Al2Ca (Fd-3m, No. 227), jump of one matrix aluminum atom into an adjacent vacant aluminum site, migration path of 2.82 Å, initial-to-final site vector (0, 0.25, 0.25) in crystal coordinates / RPBE + a wind-force scattering model (remark: the same calculation in r2SCAN missed its lab check) / K (= Z*w·ρ, j ∥ jump direction, negative along the electron flow): -307 uOhm cm
a-InGaZnO (In:Ga:Zn = 3:1:2), O atom (bonded to 4 In; 3.91 Å from the defect) at interstitial H (charge -1; as a hydroxyl; nearest metals In at 2.3 Å, In at 2.4 Å, In at 2.4 Å, In at 2.8 Å and In at 2.9 Å) / r²SCAN (remark: such values missed their lab check; a learned potential made the glass; it may ionize in a larger cell; metals trap two of the electrons, and in HSE06 such forms are almost never as stable as charge +1) / C_Q (e²qQ/h) of ¹⁷O: 2.30 MHz / EFG tensor asymmetry: 0.66
Al(C2H5)3* → Al(C2H5)2* + C2H5* on the Al/Sc-terminated Al3Sc(111) surface with 16.4 preadsorbed Al atoms/nm², 1.16 nm² of surface per periodic cell / harmonic transition-state theory on optB88-vdW//rev-vdW-DF2 (remark: the same calculation in rev-vdW-DF2 missed its lab check on clean surfaces' barriers; the surface itself rearranges; an adsorbed state may be short-lived; may be too fast, as any rise to the separated fragments isn't counted) / decadic logarithm of the forward rate coefficient in s⁻¹ at 200 °C: 8.9 / decadic logarithm of the forward rate coefficient in s⁻¹ at 300 °C: 9.6 / decadic logarithm of the forward rate coefficient in s⁻¹ at 400 °C: 10.1
cyclo[CH2CH2CH2CH2CH2CH2CHCH] adsorbed on Pt(111) / rev-vdW-DF2 (remark: this method missed its lab check) / chemisorption or physisorption energy (negative if bound): -1.80 eV / ΔE_form (ref. CH4(g) and H2(g)): 5.06 eV
perovskite SrTiO3 with 2 Sr replaced by Ba in a supercell of 8 formula units, space group Cm, single quasi-random configuration, relaxed stress-free cell / DD-PBE0 on r²SCAN+rVV10 geometries (remark: not checked against measurements) / calculated electronic band gap: 3.41 eV
silver, point defect O_i, most stable configuration on the diffusion path / RPBE (remark: a doubtful electronic state; the same calculation in PBEsol missed its lab check) / V_rel: 15.6 Å³
amorphous In-Ga-Zn oxide (In:Ga:Zn = 1:4:1), O atom (bonded to 3 Ga; 1.85 Å from the defect) at an O vacancy (charge +2; the missing O was bonded to 3 Ga; nearest metals Ga at 2.0 Å, Ga at 2.1 Å, Ga at 2.2 Å, Ga at 2.9 Å and Ga at 3.5 Å) / r²SCAN (remark: not checked against measurements; a learned potential made the glass; includes a lasting rearrangement of the glass; without the cell's charged background, about 0.2 eV higher per unit of positive charge; with the core hole its sign may differ) / O 1s binding energy shift in the initial-state approximation, relative to the O mean in the pristine film: 0.75 eV / ΔEB(O 1s, initial state) with respect to the same site in the defect-free cell: 0.24 eV
gaseous SnMe3(OSiH3), name: trimethyl(siloxo)tin / ωB97M-V//ωB97X-D3(BJ) (remark: the ion is at best metastable) / root-mean-square radius of the excess electron's orbital at the optimized anion geometry: 2.2 Å
diamond (carbon), point defect Ba_C, charge state 0, defect concentration 1×10²⁰ cm⁻³, T = 300 K, within the RTA / HSE06 (partly with r²SCAN force constants) + T-matrix and Boltzmann transport (remark: the same calculation in r2SCAN missed its lab check; from a small supercell, whose images affect the defect strongly) / phonon frequency at 50% cumulative lattice thermal conductivity: 11 THz / phonon mean free path ℓ at which the normalised accumulated κ is 50%: 120 nm
solid Nb(acac)(OMe)2Cl2, molecular crystal, space group P21/c, Z = 4 in the primitive cell / rev-vdW-DF2 / volumetric mass density: 1.755 g/cc / length of the crystallographic unique axis: 11.593 Å
gaseous PPhCl2⁺, doublet, cation of: dichloro(phenyl)phosphine / ωB97X-D3(BJ) / E_ZPE: 2.621 eV
titanium disilicide (Fddd, No. 70), interstitial H diffusion / RPBE on rescaled r²SCAN geometries (remark: not checked against measurements) / migration barrier for 3D diffusion without ZPE correction: 0.42 eV / migration energy Em for three-dimensional diffusion including r2SCAN ZPE: 0.40 eV
amorphous sp² network of BN, one Kr atom / rev-vdW-DF2 on r²SCAN+rVV10 geometries (remark: not checked against measurements; the glass is a bond-switching model) / dissolution energy at the most favourable site (referenced to the free gas, negative for binding, 5-cell median): -0.24 eV
ordered Hf0.5Zr0.5O2 (Pc, No. 7), (V_O + V_Hf) complex, polar orthorhombic phase, Hf and Zr in alternate (001) planes, charge -1, spin 1/2, on the O site with 2 Hf and 1 Zr at a mean 2.11 Å, about C1 symmetry, nucleus: O with 2 Zr at 2.04 to 2.15 Å and 1 Hf at 2.07 Å, 2.72 Å from the atom with the most spin / r²SCAN on HSE06 geometries (remark: this charge is never the stable one; in a test radical the isotropic part was over 25% off the all-electron value) / ¹⁷O A_iso: -4.59 MHz / oxygen-17 anisotropic hyperfine constant b, defined by A∥ = a + 2b: -3.52 MHz
SiO2(101) (α-cristobalite, single SiOH: 4.9 nm⁻²), S atom (bonded to O and Si of the surface) of adsorbed atomic S, adsorbed at a surface density of 0.61 × 10¹⁴ per cm² / HSE06 ΔSCF on r²SCAN+rVV10 geometries (remark: its lab check passed, but had no case like this; at best metastable, as a reacted form is lower; a bond of the surface opens) / EB(S 2p3/2) (adsorbate-free surface E_vac = 0, calibrated to one experimental line): 169.66 eV
gas-phase reaction CH2CCHC(CH2)OH → CH2CCHC(CH2)O + H / a collision-limit estimate on PBE0-D3(BJ) with Lindemann falloff (remark: not checked against measurements) / log10 of the upper limit to the rate constant in s⁻¹ at 300 °C in 100 Pa of N2: -14.0
gas-phase dissociative electron attachment e⁻ + SnCp(OH) → SnCp⁻ (rearranged) + OH / CCSD(T)//ωB97X-D3(BJ) (remark: not checked against measurements) / 0 K thermochemical threshold energy: 3.23 eV
diffusion of the Ni self-interstitial along the coincidence interface of Si-terminated NiSi2(111) with Ti-terminated TiN(111), surface cell ratio 7:12, misorientation 10.9°, ε1 = -2.8% and ε2 = -2.8% in TiN / RPBE (remark: the same calculation in r2SCAN missed its lab check; an idealized interface; a path might leave an antisite behind) / migration energy along [-101]: 1.47 eV / migration energy along [1-21]: 1.47 eV / lowest-direction migration energy relative to bulk: 0.07 eV / migration barrier in the easiest direction minus the bulk's, plus the segregation energy: -1.61 eV
A15 trimolybdenum silicide (Pm-3n, No. 223), no grain boundaries, completely diffuse surface scattering, orientation average / r²SCAN + a Boltzmann size-effect model (remark: not checked against measurements; its bulk resistivity comes from a calculation that missed its lab check) / electrical resistivity as a 5 nm thin film at 295 K: 22.0 uOhm cm / electrical resistivity as a 10 nm thin film at 295 K: 17.5 uOhm cm / electrical resistivity as a 20 nm thin film at 295 K: 15.1 uOhm cm / electrical resistivity as a 50 nm thin film at 295 K: 13.8 uOhm cm
interstitial H near the interface of amorphous SiO2 on amorphous InGaZnO4 (model 2), 0.6 Å into the amorphous InGaZnO4 from interface 1, bonded to 1 O at charge +1, bonded to 1 In + 1 Zn at charge -1 / HSE06 (remark: one site in one model) / total spin magnetisation in charge state -1: 0.00 μB / d(H–In), shortest bond of the H atom, q = -1: 1.763 Å / IAO charge of the H atom, charge state -1: -0.32 e
beta-WB (Cmcm), (011) top surface, current along [100], single crystal with fully diffuse surfaces / r²SCAN + a Boltzmann size-effect model (remark: not checked against measurements; its bulk resistivity comes from a calculation that missed its lab check) / resistivity of a 5 nm wide square wire at 295 K: 37.6 uOhm cm / resistivity of a 10 nm wide square wire at 295 K: 26.9 uOhm cm / resistivity of a 20 nm wide square wire at 295 K: 21.5 uOhm cm
layered Ruddlesden-Popper perovskite Sr2HfO4, at zero stress / LDA (remark: not checked against measurements) / energy relative to 1 perovskite SrHfO3 + 1 rock-salt SrO: 112.2 meV per formula unit
palladium silicide (P-62m, No. 189), freestanding 0.65-nm-thick (11-20)-oriented thin film, asymmetric slab of 10 atomic layers, Pd-terminated top surface cut 0.44 Å above the next Pd plane / PBEsol on rescaled r²SCAN geometries (remark: this method missed its lab check on elements' work functions) / WF (avg. of top and bottom faces): 4.66 eV
isolated F⁰–Cl⁰ atom pair, lowest electronic state found, relative to the separated-atom limit / scalar-relativistic MP2 (remark: not checked against measurements) / interaction energy ΔE_int at 0.35 Å: 1005.9 eV / interaction energy ΔE_int at 0.4 Å: 728.6 eV / interaction energy ΔE_int at 0.45 Å: 547.8 eV / interaction energy ΔE_int at 0.5 Å: 421.7 eV / interaction energy ΔE_int at 0.6 Å: 243.3 eV / interaction energy ΔE_int at 0.7 Å: 134.0 eV
Ru(0001), with a quarter layer of O in hcp hollows (2×2), surface Ru atom (bonded to 9 Ru, and to 2 C of the adsorbate; 1.1 Å below the adsorbate-free surface's top heavy atom) beside intact adsorbed thiophene, coverage 0.99 per nm² / r²SCAN ΔSCF on r²SCAN+rVV10 geometries (remark: its lab check passed, but had no case like this; partly dissociated, with a bond stretched by over 18%; a bond of the surface opens) / Ru 3d5/2 binding energy (referenced to the Fermi level, calibrated to one measured line): 279.89 eV / ΔBE(Ru 3d5/2) vs. the substrate peak: -0.11 eV / initial-state part of BE(Ru 3d5/2) − BE(substrate Ru 3d5/2): -0.15 eV / final-state component of the Ru 3d5/2 CLS (referenced to the substrate line): 0.04 eV
gaseous TiCl(NH3), name: amminechlorotitanium / r²SCAN-D4//ωB97X-D3(BJ) (remark: not checked against measurements) / anion VDE: 0.60 eV
IGZO (P2/m, No. 10), (V_Zn + V_O) complex, Ga and Zn ordered in rows, charge +1, spin 1/2, on the O site with 2 Ga and 2 Zn at a mean 1.99 Å, about C1 symmetry, nucleus: Ga with 4 O at 1.84 to 1.96 Å, 3.84 Å from the atom with the most spin / PBEsol on HSE06 geometries (remark: the isotropic part lacks core polarization) / ⁶⁹Ga isotropic hyperfine coupling: -19.9 MHz / axial hyperfine coupling constant b of ⁶⁹Ga (with A∥ = a + 2b): 0.09 MHz
decomposition step of surface-bound cyclic CH(SiCl2)CHCHCHCH to cyclic CH(SiCl)CHCHCHCH plus adsorbed Cl on Co/Si-terminated CoSi2(110) / optB88-vdW//rev-vdW-DF2 (remark: the same calculation in rev-vdW-DF2 missed its lab check) / intrinsic activation energy of the surface step, from the adsorbed reactant: 0.22 eV
gas-phase reaction PH2Br → PH + HBr / ωB97M-V / absolute wavenumber of the transition state's imaginary normal mode: 690 cm-1 / P-H distance of the breaking bond at the TS: 2.360 Å / P-Br distance of the breaking bond at the TS: 2.541 Å / transition-state Br-H bond length (bond being formed): 1.439 Å
K adatom on a free-standing 1H-WS2 monolayer with a nearest-neighbour S divacancy in the top layer / RPBE on r²SCAN+rVV10 geometries (remark: not checked against measurements) / through-sheet diffusion barrier from above, starting at the landing site: 10.26 eV / crossing barrier from the lower face to the upper face, with the landed adatom as initial state: 10.38 eV
single Cu adatom on Ta(110) covered by one pseudomorphic Ti layer / transition-state theory on r²SCAN+rVV10 with PBEsol's prefactor (remark: not checked against measurements; the added element's arrangement is assumed) / hopping rate per path in the easiest direction at 25 °C: 3.9e+07 s⁻¹ / hopping rate per path in the easiest direction at 100 °C: 3.3e+08 s⁻¹ / hopping rate per path in the easiest direction at 250 °C: 3.8e+09 s⁻¹ / hopping rate per path in the easiest direction at 400 °C: 1.5e+10 s⁻¹
monoclinic hafnium oxide, point defect La_Hf, charge +1, spin 1, about C1 symmetry, nucleus: Hf with 7 O at 2.02 to 2.29 Å, 3.92 Å from the atom with the most spin / DD-PBE0 on HSE06 geometries (remark: a lower, rearranged state exists) / spin density integrated over the atom's Voronoi cell: 0.005 electrons